DFT results

We ran r2SCAN meta-GGA on Cd4N6ICl (C2, monoclinic) and found that its calculated E_gap is 0.19 eV.